DFT results

Task: estimate the WC result for a substitutional indium impurity at the aluminum site (InAl) (site 1 of 2) in Al3Ir (Pnma) (1 in 24).
Answer: near-Fermi-level density of states (DOS, window half-width ≈ 0.4 eV) 0.275 states/eV per atom

Task: estimate the hybrid DFT (HSE06) result for the (100) surface of PtIn5 (I4/mcm) (10.5 Å film) (remark: doubtful: it includes the strain energy of another functional's geometry).
Answer: surface energy per unit area 0.59 J m⁻²

Q: What does PBEsol+U give for BaCuO4 (P-1) (remark: doubtful)?
A: The electron effective mass m* is 2.80 m_0.

Q: What does rev-vdW-DF2 give for Ti4Pt2SiGe3 (Amm2) (remark: doubtful: it includes the strain energy of another functional's geometry)?
A: The enthalpy of formation is -0.66 eV atom⁻¹.

Q: What does HISS+SOC give for KLi2Sb(010) (Pmmn) (14.0 Å film)?
A: The computed electronic band gap is 1.69 eV.

Task: estimate the MACE-MPA-0 (machine-learned potential) result for Cu2Sb3 (R-3c).
Answer: enthalpy of formation 0.08 eV atom⁻¹

Task: estimate the PBEsol+D3(BJ) result for AlAuSe2 (C2/m).
Answer: volume 22.0 Å³ per atom

Q: What does DFT (r2SCAN) give for a neutral Te interstitial in Sr3PbTe4 (Pmmm) (32-atom cell)?
A: The maximum host-atom displacement is 0.744 Å.

Task: estimate the HSE12s result for Re substituting for Pt in L12 TiPt3 (Pm-3m) (1 in 24).
Answer: near-Fermi-level density of states (DOS, window half-width ≈ 0.4 eV) 0.288 states/eV per atom

Task: estimate the DFT (r2SCAN) result for a film with its surfaces parallel to the (100) planes of Al3O6Y (about 10 Å thick (on the ordered crystal's own axes), with Sc for the outermost Al).
Answer: CBM depth below vacuum 1.05 eV

Task: estimate the DFT (r2SCAN) result for Ta substituting for Nb (next to 6 Mo, 6 Nb and 2 W) in Nb5W2Mo5 (C2/m) (1 in 15).
Answer: near-Fermi-level density of states (DOS, window half-width ≈ 0.4 eV) 0.585 states/eV per atom

Task: estimate the DFT (PBEsol) result for Ca4GaP (P4/mmm).
Answer: bulk modulus 37 GPa

Task: estimate the BEEF-vdW result for Al4Cu2Ti3(001) (C2/m) (6.8 Å film).
Answer: near-Fermi-level density of states (DOS, window half-width ≈ 0.2 eV) 0.788 states/eV per atom

Task: estimate the DFT (LDA) result for InZn3 (Cmcm).
Answer: near-Fermi-level density of states (DOS, window half-width ≈ 0.2 eV) 0.306 states/eV per atom

Q: What does TASK give for LiMoO4Rb (P6_3) (remark: doubtful)?
A: The hole effective mass (harmonic mean over directions) is 5.806 m_0.

Task: estimate the DFT (PBEsol) result for a substitutional selenium impurity at the arsenic site (SeAs) (site 3 of 4) in Al2As7Ga6Sb (Pmm2) (1 in 14).
Answer: computed widest DOS gap near the Fermi level E_F 0.389 eV and computed HOMO-LUMO energy gap ΔE_HL 0.000 eV

Task: estimate the hybrid DFT (HSE06) result for a neutral Hf vacancy (16-fold site) in Hf4SiC2 (P21/m) (28-atom cell, from the pure elements) (remark: doubtful: it includes the strain energy of another functional's geometry).
Answer: defect formation enthalpy ΔH_f 4.46 eV

Q: What does mBEEF give for Al substituting for Cd in CsAgCdTe2 (I-4m2) (1 in 5)?
A: The computed widest DOS gap near the Fermi level E_F is 1.299 eV and the computed HOMO-LUMO energy gap ΔE_HL is 0.000 eV.

Q: What does DFT (r2SCAN) give for a neutral cobalt antisite on the nickel site (CoNi) in Al4Co2NiPt (R-3m) (32-atom cell)?
A: The near-Fermi-level density of states (DOS, window half-width ≈ 0.4 eV) is 0.246 states/eV per atom, the degree of spin polarisation around E_F is 32.27 %, the net spin magnetization integrated over the cell is 9.408 μ_B and the highest spin moment of any atom is 1.199 μ_B.

Q: What does DFT (PBEsol) give for a neutral missing oxygen atom (VO) (3-fold site) in FeLiO4P (Cmcm) (28-atom cell, from the pure elements)?
A: The defect formation enthalpy ΔH_f is 4.39 eV.

Q: What does DFT (r2SCAN) give for Cd2HgMgSeTe3 (P1)?
A: The volumetric mass density is 5.678 g cm⁻³, the mean nearest-neighbour (NN) spacing is 2.734 Å, the lattice parameter along the a axis is 8.723 Å, the b is 8.723 Å, the length of lattice vector c is 9.082 Å and the mean interatomic distance between cadmium and its 4 nearest neighbouring atoms is 2.787 Å.

Q: What does DFT (r2SCAN) give for a substitutional cobalt impurity at the nickel site (CoNi) (14-fold site) in BNi3 (Cmcm) (1 in 18)?
A: The near-Fermi-level density of states (DOS, window half-width ≈ 0.4 eV) is 0.784 states/eV per atom, the degree of spin polarisation around E_F is -11.71 %, the net spin magnetization integrated over the cell is 2.299 μ_B and the highest spin moment of any atom is 1.702 μ_B.

Q: What does r2SCAN+rVV10 give for S3TaTeW (P1)?
A: The lattice parameter along the a axis is 3.274 Å, the b is 5.760 Å and the length of lattice vector c is 13.65 Å.

Q: What does DFT (LDA) give for BLaS3(100) (P2_1/m) (20.1 Å film)?
A: The CBM depth below vacuum is 4.24 eV.

Q: What does DD-RSH-CAM give for a substitutional iridium impurity at the strontium site (IrSr) (4-fold site) in HfO3Sr (Cmcm) (1 in 8)?
A: The computed widest DOS gap near the Fermi level E_F is 4.579 eV, the computed HOMO-LUMO energy gap ΔE_HL is 4.579 eV, the net spin magnetization integrated over the cell is 3 μ_B and the highest spin moment of any atom is 2.464 μ_B.
As measured, undoped HfO3Sr (cubic perovskite, Pm-3m) has a band gap of 6.1 eV.

Task: estimate the DFT (PBEsol) result for Hf2Sb(001) (I4/mmm) (14.2 Å film).
Answer: electron work function 4.16 eV

Q: What does DFT (r2SCAN) give for a substitutional germanium impurity at the aluminum site (GeAl) in Al2Ca3Si2 (C2/m) (1 in 10)?
A: The near-Fermi-level density of states (DOS, window half-width ≈ 0.4 eV) is 0.287 states/eV per atom.

Task: estimate the r2SCAN+SOC result for AgAuCu4Y6 (I4/mmm).
Answer: enthalpy of formation -0.38 eV atom⁻¹

Q: What does DFT (LDA) give for Bi2O2S(100) (Pnnm) (7.6 Å film) (remark: doubtful: it includes the strain energy of another functional's geometry)?
A: The surface energy per unit area is 0.69 J m⁻².

Task: estimate the r2SCAN+D3(BJ) result for a substitutional sulfur impurity at the oxygen site (SO) in Ba2BiO6Os (R-3) (1 in 18) (remark: not the ground state; doubtful: it includes the strain energy of another functional's geometry).
Answer: substitutional energy 2.44 eV

Q: What does OFR2 give for Mn4Ti3V (P4/mmm)?
A: The near-Fermi-level density of states (DOS, window half-width ≈ 0.4 eV) is 1.064 states/eV per atom.

Task: estimate the PET-MAD-S 1.6 (machine-learned potential) result for Ga substituting for Si (site 4 of 5) in MoSi5C6 (P3m1) (1 in 20).
Answer: substitutional energy 1.77 eV